{"compound": "LaAu4Al", "space_group": "#65", "method": "DFT-r2SCAN", "reflectance (λ = 450 nm) [%]": 37, "reflectance (λ = 550 nm) [%]": 60, "reflectance (λ = 633 nm) [%]": 68, "reflectance (λ = 650 nm) [%]": 69}
{"compound": "ZnMn4S8", "space_group": "#166", "method": "DFT-r2SCAN", "total magnetic moment per atom [μ_B/atom]": 0.34}
{"compound": "CuGaTe4Cl4", "space_group": "#14", "method": "r²SCAN+rVV10", "ΔHf [eV atom⁻¹]": -0.73}
{"compound": "AgBF4", "space_group": "#63", "method": "DFT-r2SCAN", "VB1–VB2 splitting [eV]": 0.00}
{"compound": "Ti6Zn2CN", "space_group": "#225", "method": "DFT-r2SCAN", "principal EFG component Vzz at the N site [×10²¹ V/m²]": 0.00}
{"compound": "Pa3UN7", "space_group": "#63", "method": "DFT-r2SCAN", "effective mass of electrons [m_0]": 12.00}
{"compound": "Rb2AgF3", "space_group": "#15", "method": "r²SCAN shifted to the HSE06 gap", "refractive index n along [010] at λ = 589 nm": 1.52, "refractive index at 589 nm nearly parallel to a*": 1.52, "n (λ = 589 nm, E at 9° to c)": 1.55}
{"compound": "CrTiVTe4", "space_group": "#8", "method": "DFT-r2SCAN", "ΔHf [eV atom⁻¹]": -0.64}
{"compound": "C14H26N4O10", "space_group": "#2", "method": "r²SCAN+rVV10", "mean atoms-in-molecules (AIM) charge on C [e]": 0.57, "mean atoms-in-molecules (AIM) charge on H [e]": 0.36, "mean atoms-in-molecules (AIM) charge on O [e]": -1.28, "mean atoms-in-molecules (AIM) charge on N [e]": -1.17}
{"compound": "Sr2Zn2O2TeS", "space_group": "#156", "method": "DFT-r2SCAN", "incompressibility [GPa]": 59}
{"compound": "TlGdSe2", "space_group": "#166", "method": "r²SCAN+rVV10", "principal EFG component Vzz at the Se site [×10²¹ V/m²]": 2.63, "electric field gradient asymmetry η at the selenium nucleus": 0.01}
{"compound": "Tl2BaO4", "space_group": "#227", "method": "r²SCAN with spin–orbit coupling", "spin splitting of the valence band [meV]": 0.00, "valence-band spin-splitting constant [eV Å]": 0.00, "magnitude of the conduction-band spin splitting [meV]": 0.00, "spin-splitting coefficient αCB [eV Å]": 0.00}
{"compound": "Rb2MgPu3O12", "space_group": "#2", "method": "r²SCAN+U", "magnitude of e²qQ/h at the Mg site [MHz]": 1.40, "max. NQR freq. (Mg) [MHz]": 0.385}
{"compound": "Ti2RuIr", "space_group": "Fm-3m", "method": "DFT-r2SCAN", "ε1 at 633 nm": 15, "imaginary part of the relative permittivity at 633 nm": 27}
{"compound": "PbSnS2", "space_group": "#26", "method": "r²SCAN+rVV10", "occupation n_3p per S atom": 4.6, "S 3p-band center vs. VBM (occupied states) [eV]": -2.90}
{"compound": "Tl4HgBr6", "space_group": "P4/mnc", "method": "DFT-HSE06", "theoretical smallest direct gap [eV]": 2.52, "theoretical band-gap energy (incl. SOC) [eV]": 2.50, "theoretical minimum direct band gap with spin-orbit coupling [eV]": 2.50}
{"compound": "RbKCeF6", "space_group": "P-31c", "method": "r²SCAN shifted to the HSE06 gap", "static refractive index n(0)": 1.42, "high-frequency relative permittivity": 2.03, "RI at 589 nm": 1.44, "double refraction at long wavelengths": 0.030, "birefringence at a wavelength of 589 nm": 0.032, "Abbe's number": 50}
{"compound": "MnSbO4", "space_group": "Pbcn", "method": "DFT-HSE06", "magnitude of the largest Mn magnetic moment within atomic spheres [Bohr magnetons]": 3.37}
{"compound": "Tc(HF2)F4", "space_group": "#2", "method": "r²SCAN+rVV10", "occupation n_4d per Tc atom": 4.3, "Tc 4d-band center vs. VBM (occupied states) [eV]": -4.53, "occupation n_1s per H atom": 0.3, "H 1s-band center vs. VBM (occupied states) [eV]": -8.79, "occupation n_2p per F atom": 5.5, "F 2p-band center vs. VBM (occupied states) [eV]": -4.20}
{"compound": "Na3Er2PuS6", "space_group": "#12", "method": "DFT-r2SCAN", "DOS effective mass md* of the conduction band [m_0]": 18, "300 K effective density of conduction-band states NC [cm⁻³]": 1.9e+21, "spacing of the two lowest conduction bands in the spin channel of the CBM [eV]": 0.06, "hole density-of-states effective mass [m_0]": 22, "NV (300 K) [cm⁻³]": 2.7e+21, "ΔE to next VB (same spin) [eV]": 0.13}
{"compound": "SrAm2Ti2O7", "space_group": "I4/mmm", "method": "r²SCAN+U", "max. atomic-sphere spin moment ms [Bohr magnetons]": 5.88}
{"compound": "Tl2Cu2TiTe4", "space_group": "#21", "method": "r²SCAN+rVV10 shifted to the HSE06 gap", "theoretical onset energy in excess of the band gap Eg [eV]": 0.41, "threshold energy for direct absorption of 10 per micrometer [eV]": 2.01, "α at 589 nm (direct transitions only) [per μm]": 20, "ideal solar cell efficiency for a 0.5 μm thick absorber with direct absorption only [%]": 21.6}
{"compound": "SrNi2(PO4)2", "space_group": "#148", "method": "r²SCAN+U", "max. atomic-sphere spin moment ms [Bohr magnetons]": 1.72}
{"compound": "Mg3Mn4O7", "space_group": "Immm", "method": "r²SCAN+U", "hydrostatic pressure coefficient of the energy gap [meV/GPa]": 20.9, "theoretical change in band gap per unit volumetric strain [eV]": -3.37, "theoretical hydrostatic deformation potential of the lowest direct gap (dE/d ln V) [eV]": -3.15, "relative change in magnetic moment per unit volumetric strain, (dM/M)/(dV/V)": 0.13, "hydrostatic bulk modulus [GPa]": 161}
{"compound": "Rb6CeCl8", "space_group": "Fm-3m", "method": "r²SCAN+U", "ΔHf [eV atom⁻¹]": -2.23}
{"compound": "RbCr5O8", "space_group": "C2/m", "method": "r²SCAN+U", "theoretical smallest direct gap [eV]": 2.87}
{"compound": "HfTaMoO6", "space_group": "#163", "method": "r²SCAN+U", "Pugh ratio (K/G)": 1.97, "longitudinal acoustic velocity [km s⁻¹]": 6.13, "S-wave velocity VS [km s⁻¹]": 3.37, "average elastic wave velocity vm [km s⁻¹]": 3.76, "characteristic Debye temperature Θ [K]": 488, "amorphous limit of the lattice thermal conductivity [W/m-K]": 1.4}
{"compound": "RbEu4F10", "space_group": "#139", "method": "DFT-r2SCAN", "5d-projected local density of states at the Fermi level per eV per europium atom": 0.013, "4f-projected local density of states at the Fermi level per eV per europium atom": 3.93, "2p-projected local density of states at the Fermi level per eV per fluorine atom": 0.028}
{"compound": "VMn2Co", "space_group": "#225", "method": "DFT-r2SCAN", "relative change in magnetic moment per unit volumetric strain, (dM/M)/(dV/V)": 0.99, "hydrostatic bulk modulus [GPa]": 140}
{"compound": "Na2Mn2Cl7", "space_group": "C2/m", "method": "r²SCAN+U+rVV10", "ΔHf [eV atom⁻¹]": -1.59}
{"compound": "MgPt4Zn2Ge", "space_group": "#123", "method": "DFT-r2SCAN", "plasma energy [eV]": 6.51, "vF,rms [×10⁵ m/s]": 10.2, "ρ0λ product [×10⁻¹⁶ Ω m²]": 12.8, "smallest principal plasma frequency [eV]": 5.95, "max. plasma freq. [eV]": 7.49, "resistivity scaling figure of merit ρλ for the best axis [×10⁻¹⁶ Ω m²]": 9.63}
{"compound": "ScGa", "space_group": "#141", "method": "DFT-r2SCAN", "mean atoms-in-molecules (AIM) basin volume for Sc [Å3]": 12.7, "mean atoms-in-molecules (AIM) basin volume for Ga [Å3]": 27.1}